Simulation summary

When As on Si's site next to Zn on Si's site in diamond cubic Si (space group Fd-3m) (charge 0, spin 1/2, about Cs symmetry, nucleus: Si with 4 Si at 2.35 to 2.36 Å, 3.81 Å from the atom with the most spin, mean of 2 alike, the higher in isotropic coupling's size of 2 such) is calculated with HSE (remark: the isotropic part lacks core polarization), the isotropic ²⁹Si hyperfine coupling a is -6.43 MHz and the axial ²⁹Si hyperfine coupling b (A∥ = a + 2b) is -2.77 MHz.